DFT results

GAM predicts that CdHg₄MgTe₆ (P3m1) (biaxially strained by +1.5% in the (0001) plane) has an energy relative to the unstrained cell of 2.533 meV/atom and a mean in-plane stress, positive in tension of 0.776 GPa.
SCAN predicts that In₃Pd₂ (P-3m1) (under biaxial strain of -2.4% in the (0001) plane, other dimensions fixed) (remark: doubtful: the k-mesh, or the interpolation on it, may be too coarse) has an energy relative to the unstrained cell of 23.35 meV/atom and a mean in-plane stress, positive in tension of -7.570 GPa.
r²SCAN predicts that Sn7Se5Te2 (R-3m) (+2.25% shear strain between [11-20] and [0001]) has an energy relative to the unstrained cell of 2.103 meV/atom and a shear stress of 1.046 GPa.
PBEsol predicts that zinc-blende BeSe (under biaxial strain of +2.4% in the (111) plane, other dimensions fixed) has an energy relative to the unstrained cell of 10.18 meV/atom and a mean in-plane stress, positive in tension of 4.442 GPa.
r²SCAN predicts that Cd₂MgTe₃ (Cmc2₁) (uniaxial [001] strain of -2.25%, laterally clamped) has an energy relative to the unstrained cell of 3.768 meV/atom and a uniaxial stress, positive in tension of -1.558 GPa.
SCAN+rVV10 predicts that CdHfN₂ (R-3m) (biaxially strained by +0.8% in the (0001) plane) has an energy relative to the unstrained cell of 2.099 meV/atom and a mean in-plane stress, positive in tension of 3.584 GPa.
HSE06 predicts that GeSi₅Sn₂ (P3m1) (biaxially strained by +0.8% in the (0001) plane) has an energy relative to the unstrained cell of 1.699 meV/atom and a mean in-plane stress, positive in tension of 1.393 GPa.
PBEsol predicts that gurimite (Ba₃O₈V₂) (biaxially strained by -1% in the (0001) plane) has an energy relative to the unstrained cell of 1.231 meV/atom and a mean in-plane stress, positive in tension of -1.290 GPa.
SG4 gives AlIn₂N₃ (P-3m1) (biaxially strained by -1.6% in the (0001) plane) an energy relative to the unstrained cell of 8.700 meV/atom and a mean in-plane stress, positive in tension of -7.838 GPa.
LDA predicts that Br₃CsPb (I4/mcm) (biaxially strained by +0.8% in the (110) plane) has an energy relative to the unstrained cell of 0.797 meV/atom and a mean in-plane stress, positive in tension of 0.429 GPa.
r²SCAN predicts that N₂Pt (Pa-3) (under biaxial strain of +2.4% in the (001) plane, other dimensions fixed) has an energy relative to the unstrained cell of 26.30 meV/atom and a mean in-plane stress, positive in tension of 17.44 GPa.
PBEsol+D3(BJ) predicts that BaILuO₆ (P312) (biaxially strained by +1% in the (0001) plane) has an energy relative to the unstrained cell of 1.953 meV/atom and a mean in-plane stress, positive in tension of 2.025 GPa.
PBEsol predicts that YInO3 (Pnma) (+1.5% biaxial strain in the (001) plane) has an energy relative to the unstrained cell of 4.534 meV/atom and a mean in-plane stress, positive in tension of 3.705 GPa.
PET-OMat-S (machine-learned potential) predicts that GaMoNbSc (P4mm) (biaxially strained by -0.5% in the (110) plane) has an energy relative to the unstrained cell of 0.576 meV/atom and a mean in-plane stress, positive in tension of -1.071 GPa.
PBEsol gives Al6Si5 (R-3c) (-1.6% biaxial strain in the (0001) plane) an energy relative to the unstrained cell of 4.816 meV/atom and a mean in-plane stress, positive in tension of -2.568 GPa.
r²SCAN predicts that 2H-ScCuO2 (P63/mmc) (+1% uniaxial strain along [0001]) has an energy relative to the unstrained cell of 1.255 meV/atom and a uniaxial stress, positive in tension of 3.180 GPa.
MACE-MPA-0 (machine-learned potential) gives NTi (biaxially strained by +2.4% in the (111) plane) an energy relative to the unstrained cell of 15.35 meV/atom and a mean in-plane stress, positive in tension of 10.60 GPa.
r²SCAN gives InAlN2 (Pmc21) (-1.6% biaxial strain in the (010) plane) an energy relative to the unstrained cell of 6.932 meV/atom and a mean in-plane stress, positive in tension of -5.270 GPa.
r²SCAN gives Mg2CdZnTe4 (Cm) (-0.75% uniaxial strain along [010]) an energy relative to the unstrained cell of 0.249 meV/atom and a uniaxial stress, positive in tension of -0.328 GPa.
PBEsol predicts that B₂GaInN₄ (I-42m) (uniaxially strained by -1.6% along [001]) has an energy relative to the unstrained cell of 2.558 meV/atom and a uniaxial stress, positive in tension of -5.304 GPa.
SevenNet-l3i5 (machine-learned potential) gives D022 Pd₃V (under +1.5% shear between [100] and [001]) an energy relative to the unstrained cell of 0.857 meV/atom and a shear stress of 1.246 GPa.
r²SCAN predicts that AgCaH₆Rh (F-43m) (uniaxially strained by +1.5% along [001]) has an energy relative to the unstrained cell of 0.490 meV/atom and a uniaxial stress, positive in tension of 1.092 GPa.
rigid-ion Morse (force field) predicts that tialite (Al₂O₅Ti) (uniaxially strained by -2% along [001]) (remark: doubtful: it relaxed to a cell whose proportions differ from the given one's by over 8%) has an energy relative to the unstrained cell of 2.272 meV/atom and a uniaxial stress, positive in tension of -3.682 GPa.
SevenNet-l3i5 (machine-learned potential) gives Pd₂PtV (P4/mmm) (under biaxial strain of -2.4% in the (100) plane, other dimensions fixed) an energy relative to the unstrained cell of 24.49 meV/atom and a mean in-plane stress, positive in tension of -11.52 GPa.
r²SCAN gives Mg2SiO4 (P-3m1) (+2.4% uniaxial strain along [1-100], other dimensions held) an energy relative to the unstrained cell of 3.236 meV/atom and a uniaxial stress, positive in tension of 3.976 GPa.
r²SCAN gives CaO (biaxially strained by -2% in the (110) plane) an energy relative to the unstrained cell of 9.516 meV/atom and a mean in-plane stress, positive in tension of -5.364 GPa.
PET-MAD-S 1.6+D3(BJ) (machine-learned potential) gives Cd₂HgMg₂SeTe₄ (Cm) (under biaxial strain of -3% in the (010) plane, other dimensions fixed) an energy relative to the unstrained cell of 17.65 meV/atom and a mean in-plane stress, positive in tension of -3.069 GPa.
r²SCAN+D3(BJ) gives AgCNO (P2₁/m) (uniaxially strained by -3% along [100]) an energy relative to the unstrained cell of 1.210 meV/atom and a uniaxial stress, positive in tension of -0.958 GPa.
r²SCAN+D3(BJ)-ATM predicts that diamond (C) (under +3.38% shear between [001] and [110]) has an energy relative to the unstrained cell of 11.87 meV/atom and a shear stress of 20.02 GPa.
MEAM (force field) gives CrMn₂Ni (Fm-3m) (under biaxial strain of +3.6% in the (001) plane, other dimensions fixed) an energy relative to the unstrained cell of 28.01 meV/atom and a mean in-plane stress, positive in tension of 9.631 GPa.
PET-OMAD-S (machine-learned potential) predicts that As₄Ge₂HgMg (I-4) (uniaxially strained by -2.4% along [001]) has an energy relative to the unstrained cell of 1.791 meV/atom and a uniaxial stress, positive in tension of -0.949 GPa.
LDA predicts that Zr2SiGeO8 (I-4m2) (+2% biaxial strain in the (110) plane) has an energy relative to the unstrained cell of 8.294 meV/atom and a mean in-plane stress, positive in tension of 5.974 GPa.